r2SCAN predicts that an In atom (bonded to 6 O; 3.32 Å from the defect) at an O vacancy holding one H (charge -1; as H on metal; the missing O was bonded to 2 In and 2 Ga; nearest metals In at 1.9 Å, Ga at 2.1 Å, In at 2.2 Å, Ga at 2.3 Å and Ga at 3.4 Å) in amorphous In-Ga mixed oxide with a molar In-to-Ga ratio of 2:1 (remark: not checked against measurements; a learned potential made the glass; it may ionize in a larger cell; metals trap two of the electrons, and in HSE06 such forms are almost never as stable as charge +1; includes a lasting rearrangement of the glass; without the cell's charged background, about 0.2 eV higher per unit of positive charge; with the core hole its sign may differ) has an initial-state In 1s core-level shift (CLS) from the mean In binding energy in the defect-free film of -0.38 eV and an initial-state ΔBE(In 1s) vs. the same atom without the defect of -0.17 eV.
r2SCAN predicts that an In atom (bonded to 5 O; to 6 O without the defect; 2.41 Å from the defect) at an O vacancy holding one H (charge -1; as H on metal; the missing O was bonded to 1 In, 2 Ga and 1 Zn; nearest metals Ga at 1.5 Å, Zn at 1.7 Å, In at 2.4 Å, Ga at 2.5 Å and Ga at 2.9 Å) in InGaZnO4 (amorphous) (remark: not checked against measurements; a learned potential made the glass; it may ionize in a larger cell; metals trap two of the electrons, and in HSE06 such forms are almost never as stable as charge +1; without the cell's charged background, about 0.2 eV higher per unit of positive charge; with the core hole its sign may differ) has an initial-state In 1s core-level shift (CLS) from the mean In binding energy in the defect-free film of 0.04 eV and an initial-state ΔBE(In 1s) vs. the same atom without the defect of 0.29 eV.
r2SCAN predicts that an In atom (with a share of the trapped electrons; neighbours O at 2.06, 2.13, 2.16 and 2.21 Å; nearest metal In at 3.02 Å; 2.19 Å from the defect) at an O vacancy (charge 0; the missing O was bonded to 3 In; nearest metals In at 1.8 Å, In at 1.9 Å, In at 2.2 Å, Zn at 3.4 Å and Zn at 3.5 Å) in amorphous In-Zn mixed oxide with a molar In-to-Zn ratio of 5:1 (remark: not checked against measurements; a learned potential made the glass; it may ionize in a larger cell; includes a lasting rearrangement of the glass; with the core hole its sign may differ) has an initial-state In 1s core-level shift (CLS) from the mean In binding energy in the defect-free film of 0.77 eV and an initial-state ΔBE(In 1s) vs. the same atom without the defect of 0.55 eV.
r2SCAN gives an In atom (bonded to 5 O; 3.85 Å from the defect) (the higher in shift of 2 such) at an O vacancy holding one H (charge +1; as H on metal; the missing O was bonded to 2 In and 1 Ga; nearest metals In at 2.0 Å, Ga at 2.0 Å, In at 2.1 Å, Ga at 3.2 Å and Zn at 3.6 Å) in In-Ga-Zn oxide (amorphous, 2:1:2 metal atomic ratio) (remark: not checked against measurements; a learned potential made the glass; includes a lasting rearrangement of the glass; without the cell's charged background, about 0.2 eV higher per unit of positive charge; with the core hole its sign may differ) an initial-state In 1s core-level shift (CLS) from the mean In binding energy in the defect-free film of 0.21 eV and an initial-state ΔBE(In 1s) vs. the same atom without the defect of 0.05 eV.